{"formula": "monoclinic GaInN3Sc", "sg": "C2/m", "case": "neutral vacant N site (next to 3 Ga, 1 In and 2 Sc), 24-atom simulation cell, with respect to the elemental phases", "xc": "HSE06", "remark": "doubtful: it includes the strain energy of another functional's geometry", "defect formation energy [eV]": 2.73}